r²SCAN predicts that CuAg in Pmma, #51 has a density of states within about 0.4 eV of the Fermi energy of 0.306 states/eV per atom and a mixing energy relative to Ag and Cu in the P63/mmc structure of 113.0 meV atom⁻¹. HSE06 gives a neutral He interstitial in RbC in Pnma (32-atom cell, Rb-rich) an energy of formation of 0.28 eV. HSE06 gives a neutral interstitial lithium atom in In₂Ga₆N₇Sb in Pm, #6 (32-atom supercell, elemental reference states) (remark: doubtful: it includes the strain energy of another functional's geometry) an energy of formation of -0.33 eV. r²SCAN predicts that the (0001) surface of Ba3RhC3N3 in P63/m (5.7 Å film) has a VBM depth below vacuum of 1.83 eV. r2SCAN+rVV10 predicts that the neutral strontium vacancy in SrRuP in P4/nmm, #129 (24-atom supercell, elemental reference states) has an energy of formation of 2.55 eV. r²SCAN gives the (11-20) YAu₂In surface in P6₃/mmc, #194 (9.4 Å thick film) a γ_surf of 1.09 J m-2. BEEF-vdW gives the (100) TaRuRhGe surface in I-4m2, #119 (4.0 Å thick film) a vacuum work function of 4.55 eV. HSE06 gives the (110) LaSc₂Ni surface in P4/mmm, #123 (11.4 Å thick film) a theoretical E_g of 0.00 eV.